Compound & Space group & System & Theory & Remark & E$_{vac}$ − E$_F$ [eV] \\
\hline
tetragonal ZnNi$_4$Sc$_5$ (110) surface & P4/mmm & 6.7-Å-thick slab & HSE06 & - & 3.59 \\
monoclinic Co$_5$Cr (010) surface & Cm & 7.4-Å-thick slab & r²SCAN & doubtful: the cells may be in different spin or electronic states, so their differences needn't come from the stated change & 4.22 \\
tetragonal Zn$_5$TiHf$_4$ (101) surface & P4/mmm & 12.6-Å-thick slab & r2SCAN+SOC & - & 3.98 \\
NbTa$_4$C$_5$ & - & (001)-cut slab, ≈9 Å thick, Ta → Hf substitution at the outermost Ta sites & HISS & - & 3.28 \\
SrCoGe2 & R-3m & (11-20) surface, 8.0 Å film & PBEsol & - & 3.59 \\
ScPt2In & - & (110) film, about 7 Å thick, with Al for the outermost In & LDA & doubtful & 4.36 \\
hexagonal Hf$_4$C$_2$AsS (11$\bar{2}$0) surface & P$\bar{6}$m2 & 5.0-Å-thick slab & HSE06 & - & 3.55 \\
CuAgW & - & (100)-cut slab, ≈11 Å thick, Ag → Ru substitution at the outermost Ag sites & r²SCAN & - & 4.65 \\